At the HSE06 on r²SCAN geometries level, a Ga atom (bonded to 4 O at 1.82 to 1.88 Å) in InGaZnO4 in a low-density amorphous state at 5.53 g/cm³ (defect-free, quenched sample 6) (remark: such values missed their lab check; a learned potential made the glass) shows a NQCC C_Q for Ga-71 of -16.0 MHz.